Simulation summary

When the gas-phase dissociative electron attachment e⁻ + GaMe2(OSiH3) → GaMe(OSiH3) + CH3⁻ is calculated with B2GP-PLYP-D3(BJ)//ωB97X-D3(BJ) (remark: not checked against measurements), the thermochemical onset at 0 K is 3.18 eV.
We ran LC-ωPBE-D3(BJ)/SMD//B3LYP-D4 with no outer waters on the addition of NH3 to [Pb(NH3)5]²⁺ to form [Pb(NH3)6]²⁺ in aqueous solution (remark: the same calculation in ωB97M-V/SMD missed its lab check; the method's mean absolute error on like measurements is 8.8 log units) and found that its common logarithm of the equilibrium binding constant at 25 °C is -2.9.
We ran RPBE//rev-vdW-DF2 on the reaction cyclo[CH2CH2CH2CH2CHCH]* → cyclo[CH2CH2CH2CHCHCH]* + H* on Si-terminated Mo3Si(110) (remark: the reactant is unbound in this method, so this means little) and found that its activation energy from the adsorbed reactant is 0.86 eV.
When H_i near the SiO2/4H-SiC(1-100) interface (1.8 Å from interface 1 in a-SiO2, bonded to 1 O for q = +1 and to 1 O for q = -1) is calculated with HSE (remark: one site in one model; the H stays a proton, with its electrons on the stack's own atoms), the spin-only total magnetic moment of the supercell, charge state 0 is 1 μB, the shortest bond distance from the H atom, to a neighbouring O, charge state 0 is 0.963 Å, the net atomic charge on the H atom from IAO population analysis, charge state 0 is 0.39 e and the highest Hirshfeld atomic spin density, on C, q = 0 is 0.56 μB.
We ran HSE on La on Zr's site in HfZrO4 in P21 (an ordered alloy) (remark: the carriers may be the host's own; a charge may not be stable; not checked against measurements) and found that its highest stable charge q is 1 e.
We ran HSE06 on r2SCAN geometries on an H atom (of a hydroxyl; nearest O at 0.984 and 1.99 Å; its O has Ga at 2.05 Å (which has 5 O), Zn at 2.12 Å (5 O), In at 2.22 Å (5 O)) at interstitial H (charge +1; as a hydroxyl; nearest metals Zn at 2.6 Å, Ga at 2.7 Å, Zn at 2.8 Å, Zn at 2.8 Å and In at 2.9 Å) in amorphous In-Ga-Zn-O (In:Ga:Zn = 5:1:6) (remark: such values missed their lab check, which had only other elements; a learned potential made the glass) and found that its ²H quadrupole coupling C_Q (eQV_zz/h) is 0.242 MHz and its electric-field-gradient (EFG) asymmetry η is 0.03.
We ran HSE06 on r2SCAN geometries on an O atom (of a hydroxyl; neighbours In at 2.13 Å (which has 6 O), In at 2.15 Å (4 O), In at 2.31 Å (5 O); H at 0.992 Å; 0.99 Å from the defect) at interstitial H (charge -1; as a hydroxyl; nearest metals Ga at 2.4 Å, In at 2.4 Å, In at 2.7 Å, Ga at 2.9 Å and In at 2.9 Å) in amorphous In-Ga-Zn-O (In:Ga:Zn = 5:1:3) (remark: such values missed their lab check; a learned potential made the glass; the structure isn't a minimum in HSE06; metals trap two of the electrons, and in HSE06 such forms are almost never as stable as charge +1; includes a lasting rearrangement of the glass) and found that its ¹⁷O quadrupolar coupling constant C_Q is -4.42 MHz and its electric-field-gradient (EFG) asymmetry η is 0.78.
We ran HSE on tetragonal P42/nmc Hf0.25Zr0.75O2 with Ca substituting 3.12% of the cation sites and charge-compensating vacancies on 1.56% of the O sites (σ = 0, single SQS configuration, Zr24Hf7CaO63) (remark: the same calculation in r2SCAN+rVV10 missed its lab check) and found that its one third of the trace of the static dielectric tensor at fixed strain is 55.4, its smallest principal value of ε_r^S (static) is 20.1, its intermediate principal value of the clamped static dielectric tensor is 68.7 and its largest eigenvalue of the static dielectric tensor at fixed strain is 77.4.
When SiH3Br* → SiH2Br* + H* on the Si-terminated Mo5Si3(110) surface is calculated with rev-vdW-DF2 (remark: this method missed its lab check; the barrier may be too low, as DFT didn't follow the whole path; it probably has a faster way to split), the activation energy from the adsorbed reactant is 0.00 eV and the transition-state energy relative to the gas-phase reactant is -1.34 eV.
When SiH2OC(CH3)(CHC(CH3)(O)) on Ir(111) is calculated with rev-vdW-DF2 (remark: a pose with a barely broken bond is lower; some starts fell apart, so it may be short-lived), the shortest adsorbate-to-substrate O–Ir bond distance is 2.12 Å, the shortest adsorbate-to-substrate C–Ir bond distance is 2.13 Å, the shortest adsorbate-to-substrate Si–Ir bond distance is 2.38 Å, the r_max(C–C), adsorbate-internal bonds is 1.54 Å, the longest C–O bond in the adsorbed species is 1.48 Å and the O–Si bond length in the adsorbate is 1.78 Å.
When the gas-phase reaction Rh(Me-amd)(CO)2 → Rh(CO)2 + Me-amd (Me-amd: N,N'-dimethylacetamidinato) is calculated with ωB97M-V//PBE0-D3(BJ) (remark: not checked against measurements; unsure, as CCSD(T) disagrees), the bond dissociation enthalpy at 298 K is 369.4 kJ mol⁻¹, the Gibbs energy change on reaction at 298 K and 1 bar is 311 kJ mol⁻¹, the Gibbs energy change on reaction at 500 K and 1 bar is 269 kJ mol⁻¹ and the Gibbs energy change on reaction at 700 K and 1 bar is 226 kJ mol⁻¹.
When Se substituting for O in alpha-Al2O3 in R-3c, rhombohedral (net magnetization 1 μB (q = +1), 0 μB (q = 0)) is calculated with r²SCAN (remark: one charge is never the lowest (negative U); such values missed their lab check), the reorganisation energy λ for q = +1, starting at the q = 0 equilibrium geometry is 1.06 eV, the Huang-Rhys parameter for charge state +1, from the relaxed geometry of charge state 0 is 15, the 1D effective phonon energy ħΩ, charge +1, +1/0 CCD is 58 meV, the reorganisation energy λ for q = 0, starting at the q = +1 equilibrium geometry is 1.16 eV, the Huang-Rhys parameter for charge state 0, from the relaxed geometry of charge state +1 is 16 and the 1D effective phonon energy ħΩ, charge 0, +1/0 CCD is 63 meV.
When the etch step (*Si)3Si• + FNO(g) → (*Si)3SiF + NO(g) (the dangling bond taking F from FNO) on H/Si(111) at a coverage of one H on every top-layer Si atom (computational cell spanning 1.15 nm² in the surface plane) is calculated with rev-vdW-DF2//r2SCAN+rVV10 (remark: r2SCAN+rVV10 missed its lab check on barriers; no saddle was found; other bonds change too; semilocal DFT tends to lower or remove radicals' barriers), the overall energy barrier (largest increase from any state to a subsequent one, including desorption) is 0.60 eV.
We ran ωB97M-V/SMD//B3LYP-D4 on the first intermediate in the aqueous cleavage of the Si-O bond of Si(OH)-O at a corner of the cube Si8O12, whose other corners bear H (a cluster model of SiO2) by HF with H3O⁺ (3 further explicit waters, etchant at 1 mol/L, its parts already together, associative path; at this point: adduct) and found that its Wiberg bond order between the central Si and the leaving O is 0.71, its IAO atomic charge at the Si centre is 1.90 e, its leaving O atom charge (IAO) is -1.01 e and its bond order (Wiberg) of the new Si–F linkage is 0.40.
We ran optB88-vdW//rev-vdW-DF2 on SiHI3* → SiHI2* + I* on the Si-terminated NiSi2(111) surface (remark: the same calculation in rev-vdW-DF2 missed its lab check; the saddle is mainly another motion than the bond's breaking) and found that its activation energy from the adsorbed reactant is 0.29 eV and its transition-state energy relative to the gas-phase reactant is -0.54 eV.
When an additional Sb atom in carbon-doped oxide (SiCOH) with one methyl per Si atom (net charge 0, mean of the cells) is calculated with HSE06 on r2SCAN geometries (remark: not checked against measurements; the glass is a bond-switching model; an electronic state is unsure), the energy barrier to migrate 10 Å from the most stable site is 2.13 eV.